gaseous aminotrimethylsilane (SiMe3(NH2)), Si atom (bonded to N and 3 C), isolated molecule / r2SCAN+rVV10 / d(Si–N) 1.73 Å / d_min(Si–C) 1.87 Å / max. Si-C bond distance 1.88 Å